Calculated properties

Al3 As5 In3 P1 in P3m1 was studied in HSE06@PBE, where its theoretical band gap equals 1.37 eV.